DFT results

| Formula | Symmetry | System | Method | Remark | Result | experimental value |
|---|---|---|---|---|---|---|
| CoNi12Ga2Sb | P4/mmm | - | DFT (r2SCAN) | - | density ρ 9.38 g/cm^3; formation energy with respect to competing phases 15 meV atom⁻¹; atomisation energy per atom 4.46 eV/atom; density of states at the Fermi level 0.64 per eV per atom | - |
| MnBa<sub>4</sub>O<sub>6</sub> | I4/mmm | - | DFT (r2SCAN) | - | modulus of rigidity (G) 48 GPa; E 122 GPa | - |
| KBa7Bi3Se3 | R3 | - | r2SCAN+rVV10 | - | ΔH<sub>f</sub> -1.6 eV/atom | - |
| WTiC<sub>2</sub> | P6<sub>3</sub>/mmc | - | DFT (r2SCAN) | - | average volume per atom 11 Å^3/atom | - |
| wurtzite CoO | - | - | r2SCAN+U | - | magnetic moment 0.0 Bohr magnetons per atom | - |
| CoNi<sub>3</sub>Te<sub>8</sub>(11-20) surface | R-3m | - | the study of adsorption in HSE06+D4 (starting from r2SCAN's structures) | on one of two sides that nearly tie | adsorption energy of chlorine from HSE06 with the D4 dispersion correction -0.28 eV | - |
| Tm<sub>3</sub>DyO<sub>6</sub> | R3 | - | DD-RSH-CAM | 4f levels left out | theoretical smallest vertical gap relative to the band gap E<sub>g</sub>, both from DD-RSH-CAM 0.10 eV | - |
| Ag<sub>4</sub>FeIr<sub>3</sub>S<sub>8</sub>O<sub>32</sub> | C2/m | - | DFT (r2SCAN) | - | ΔH<sub>f</sub> -1.1 eV/atom | - |
| Al<sub>2</sub>Mn<sub>2</sub>BaK<sub>3</sub>O<sub>8</sub> | P-4 | - | r2SCAN+U | - | average volume per atom 15 Å^3/atom | - |
| MoBiSrKO<sub>6</sub> | Pna2<sub>1</sub> | - | DFT (r2SCAN) | - | E<sub>ST</sub> (electron) 0.96 eV; depth of the electron polaron state below the conduction band minimum 2.04 eV; E<sub>ST</sub> (electron localised on a metal or metalloid) 0.96 eV | - |
| ordered In<sub>1.5</sub>Ga<sub>0.5</sub>O<sub>3</sub> | R3 | - | hybrid DFT (HSE06) | - | theoretical minimum direct band gap 3.08 eV; theoretical SOC-corrected band gap 3.01 eV | - |
| RbY4TaO9 | P21/m | - | r2SCAN+rVV10 | - | largest {hkl} Wulff area fraction 50 %; particle flatness (Wulff model) 1.54 | - |
| Co16B15 | Cm | - | DFT (r2SCAN) | - | average volume per atom 8 Å^3/atom | - |
| GaCa<sub>2</sub>SbO<sub>6</sub> | R3 | - | r2SCAN+rVV10 | - | B<sub>0</sub> 148 GPa | - |
| ordered Ba<sub>0.25</sub>Ca<sub>0.75</sub>O<sub>2</sub> | P2/c | - | DFT (r2SCAN) | - | B<sub>0</sub> 92 GPa | - |
| Zn<sub>3</sub>Ni<sub>12</sub>Hf(1 1 1) surface | Im-3m | - | DFT (r2SCAN) | - | surface energy σ 2.0 J/m^2 | - |
| AlVP<sub>4</sub>O<sub>14</sub>(0 0 1) surface | P-1 | - | r2SCAN+rVV10 | about 1.7 eV less on a face of like energy | electron affinity (semilocal DFT) 8.51 eV; semilocal ionisation potential IP = E<sub>vac</sub> − E<sub>V</sub> 10.24 eV | - |
| In<sub>2</sub>Tl<sub>2</sub>SiSe<sub>6</sub> | I4/mcm | - | r2SCAN+rVV10 | - | theoretical energy gap 1.5 eV | - |
| LiNaSiB<sub>3</sub> | P6<sub>3</sub>mc | - | DFT (r2SCAN) | - | modulus of rigidity (G) 29 GPa; E 72 GPa | - |
| Mg<sub>3</sub>Ge<sub>3</sub>V<sub>2</sub>O<sub>12</sub> | R3 | - | r2SCAN+U | - | modulus of rigidity (G) 103 GPa; E 263 GPa | - |
| hcp Cd | P6<sub>3</sub>/mmc | without spin polarization | DFT (r2SCAN) | - | density ρ 8.46 g/cm^3; atomisation energy per atom 1.07 eV/atom; density of states at the Fermi level 0.226 per eV per atom | Cd (P63/mmc): cohesive energy = 111.8 kJ/mol, or 1.159 eV per atom; Cd (hcp, P63/mmc): density = 8.64 g/cm³ (293 K) |
| AlFeK<sub>2</sub>O<sub>4</sub> | C222<sub>1</sub> | - | r2SCAN+U | - | maximum on-site magnetic moment 3.79 μB; saturation magnetization 0.00 T; magnetic energy difference ΔE = E<sub>other</sub> − E<sub>FM</sub> (lowest-energy other order) -7 meV per magnetic atom | - |
| CaBi30TcSe40S8 | P1 | - | r2SCAN+rVV10 | the magnetic order is undecided | magnetic moment 0.0 Bohr magnetons per atom | - |
| Al<sub>2</sub>Ni<sub>2</sub>NaSbSi<sub>2</sub>O<sub>12</sub> | P-1 | - | r2SCAN+U | - | maximum on-site magnetic moment 1.69 μB; saturation magnetization 0.00 T; magnetic energy difference ΔE = E<sub>other</sub> − E<sub>FM</sub> (lowest-energy other order) -2 meV per magnetic atom | - |